Calculated properties

[r2SCAN+rVV10] Y2AuCuSi2 (P-6m2, No. 187), Ni substituting for Cu (Ni_Cu), 1 out of 4: substitution energy = -0.3 eV
[DFT-PBEsol] Y8BiTe4Se3 (R-3m, No. 166), S substituting for Se (S_Se), 1 out of 6: substitution energy = -0.6 eV
[DFT (LDA)] Chevrel-phase Mo3Se4, C substituting for Se (C_Se) (3-fold site), 1 out of 16 (remark: doubtful: it includes the strain energy of another functional's geometry): substitution energy = 3.3 eV
[PBEsol+D3] Cd3Hg3S4Se2 (P3m1), P substituting for Se (next to 4 Cd), 1 in 6 (remark: doubtful: it includes the strain energy of another functional's geometry): substitution energy = 1.8 eV
[PET-OMAD-S (machine-learned potential)] Rh3Ni2CuAl6 (C2/m, No. 12), Ru substituting for Rh (Ru_Rh) (site 1 of 2), 1 out of 9: substitution energy = 0.6 eV
[DFT-PBEsol] Ge3N4 (I41/amd), Pt substituting for Ge (6-fold site), 1 in 12: substitution energy = 1.3 eV
[DFT (LDA)] CsCl-type FeSi, As substituting for Si (As_Si), 1 out of 16 (remark: doubtful: it includes the strain energy of another functional's geometry): substitution energy = 2.1 eV
[DFT-r2SCAN] Ca2Ag3AlSn4 (C222, No. 21), Ge substituting for Sn (Ge_Sn) (site 3 of 3), 1 out of 12: substitution energy = -0.1 eV
[WC] SrCu3Si2 (P63/mmc), As substituting for Si, 1 in 12 (remark: doubtful: it includes the strain energy of another functional's geometry): substitution energy = -0.2 eV
[r2SCAN-L] ZrTiTe4 (P2/m, No. 10), Sc substituting for Ti (Sc_Ti), 1 out of 4 (remark: doubtful: it includes the strain energy of another functional's geometry): substitution energy = -1.1 eV
[BEEF-vdW] ZrVRh6 (P4/mmm, No. 123), Mo substituting for vanadium (Mo_V), 1 out of 4 (remark: doubtful: it includes the strain energy of another functional's geometry): substitution energy = 0.4 eV
[DFT-HSE06] Ag9Cu3Sn4 (Pm, No. 6), Sb substituting for Sn (Sb_Sn) (site 4 of 4), 1 out of 8 (remark: doubtful: it includes the strain energy of another functional's geometry): substitution energy = 0.1 eV
[DFT-PBEsol] LaPd4Ga (Cmmm), Pb substituting for Ga, 1 in 6: substitution energy = 1.4 eV
[DFT-PBEsol] In3Ga5P2Sb6 (Pmm2, No. 25), Se substituting for P (Se_P) (next to 2 Ga and 2 In), 1 out of 4: substitution energy = -0.2 eV
[DFT-HSE06] AgCu2SbTe4 (I-42m, No. 121), I substituting for Te (I_Te), 1 out of 20: substitution energy = 0.2 eV
[SG4] Hf3Cu4Si4 (C2/m, No. 12), Ga substituting for Si (Ga_Si) (3-fold site), 1 out of 12 (remark: doubtful: it includes the strain energy of another functional's geometry): substitution energy = 0.5 eV
[DFT-HSE06] SnGe12Si3 (Pm, No. 6), B substituting for Ge (B_Ge) (site 9 of 12), 1 out of 24: substitution energy = 1.2 eV
[SevenNet-0 (machine-learned potential)] Sr2PdNiAs4 (Pm, No. 6), Ag substituting for Pd (Ag_Pd), 1 out of 4: substitution energy = 1.0 eV
[r2SCAN+SOC] Ca2Pd3Sb (P63/mmc, No. 194), In substituting for Sb (In_Sb), 1 out of 6 (remark: doubtful: it includes the strain energy of another functional's geometry): substitution energy = 0.6 eV
[DFT-PBEsol] ScSe2, Zr substituting for Sc (Zr_Sc) in a sheet, 1 out of 12: substitution energy = 0.8 eV
[MACE-MPA-0 (machine-learned potential)] Zr3NiCu2Al3 (P31m, No. 157), Ag substituting for Cu (Ag_Cu), 1 out of 6: substitution energy = 0.7 eV
[SevenNet-0 (machine-learned potential)] KSrNb2O6 (Cmmm), C substituting for O (site 1 of 2), 1 in 18: substitution energy = 5.3 eV
[DFT-r2SCAN] TaVRh6 (P4/mmm), Ti substituting for Ta, 1 in 4: substitution energy = -0.3 eV
[DFT (LDA)] Ba2SH2 (P-3m1), As substituting for S, 1 in 6 (remark: doubtful: it includes the strain energy of another functional's geometry): substitution energy = 3.5 eV
[PET-OMat-S (machine-learned potential)] BaPd2InAl (Cmme), La substituting for Ba, 1 in 6: substitution energy = -0.6 eV
[DFT-HSE06] Sr2Au4Al3Ge (P-4m2, No. 115), As substituting for Ge (As_Ge), 1 out of 4: substitution energy = -0.1 eV
[DFT-r2SCAN] W3MoSSe7 (Pm, No. 6), Bi substituting for Se (Bi_Se) (site 6 of 7), 1 out of 14 (remark: doubtful: it includes the strain energy of another functional's geometry): substitution energy = 2.3 eV
[DFT-PBEsol] Sc4RuPd3 (P4/mmm, No. 123), Ir substituting for Ru (Ir_Ru), 1 out of 4: substitution energy = -0.8 eV
[optPBE-vdW] PdAu3In (C2/c, No. 15), Hg substituting for In (Hg_In), 1 out of 6 (remark: doubtful: it includes the strain energy of another functional's geometry): substitution energy = 0.9 eV
[DFT-r2SCAN] CsK2YbP2O8 (P-3m1, No. 164), Se substituting for O (Se_O) (site 1 of 2), 1 out of 16: substitution energy = 3.3 eV
[PET-OMat-S (machine-learned potential)] Ti2GaN MAX phase, Hg substituting for Ga (Hg_Ga), 1 out of 8: substitution energy = 1.0 eV
[r2SCAN+SOC] SiSn (Pmna, No. 53), Ga substituting for Sn (Ga_Sn), 1 out of 16 (remark: doubtful: it includes the strain energy of another functional's geometry): substitution energy = -0.5 eV